Computed values

When a molybdenum-on-copper substitution (MoCu) in Cu2 O1 (space group Pn-3m) (sublattice concentration 1/32) is calculated with r²SCAN, the substitution energy is 1.78 eV.
When a manganese-on-magnesium substitution (MnMg) (9-fold site) in Ba3 Ca1 Mg4 (space group P4/mmm) (sublattice concentration 1/16) is calculated with BEEF-vdW (remark: doubtful: it includes the strain energy of another functional's geometry), the substitution energy is 1.20 eV.
When a zirconium-on-hafnium substitution (ZrHf) in Hf1 Mg1 Pd2 (space group Fm-3m) (sublattice concentration 1/8) is calculated with r²SCAN, the substitution energy is 0.02 eV.
We ran LDA on a gallium-on-zinc substitution (GaZn) (site 2 of 4) in Hg2 S3 Te1 Zn2 (space group Pm) (sublattice concentration 1/8) and found that its substitution energy is 0.78 eV.
We ran r²SCAN on a sulfur-on-nitrogen substitution (SN) (site 1 of 2) in Ge4 N3 Sc10 (space group I4/mmm) (sublattice concentration 1/6) and found that its substitution energy is 2.76 eV.
We ran r²SCAN on Nb substituting for Zr (site 2 of 2) in ZrMoN2 (space group R-3) (1 in 12) and found that its substitution energy is 0.81 eV.
We ran PBEsol on a tin-on-rhodium substitution (SnRh) in In1 O6 Rh1 Sr3 (space group R-3c) (sublattice concentration 1/4) and found that its substitution energy is -0.13 eV.
We ran r²SCAN on Ir substituting for Nb in La3NbO7 (space group Cmcm) (1 in 4) and found that its substitution energy is 7.98 eV.
When a silver-on-mercury substitution (AgHg) in Be1 Hg1 S2 (space group P-4m2) (sublattice concentration 1/8) is calculated with PET-OMat-S (machine-learned potential), the substitution energy is 0.16 eV.
When a bismuth-on-tellurium substitution (BiTe) in rock salt SnTe (space group Fm-3m) (sublattice concentration 1/16) is calculated with rVV10 (remark: doubtful: it includes the strain energy of another functional's geometry), the substitution energy is 1.16 eV.
When I substituting for Te (site 2 of 2) in La6GeTe3S2 (space group C2/m) (1 in 9) is calculated with r²SCAN, the substitution energy is 0.76 eV.
When a tungsten-on-aluminum substitution (WAl) in full-Heusler Co2FeAl (sublattice concentration 1/8) is calculated with r²SCAN, the substitution energy is 1.47 eV.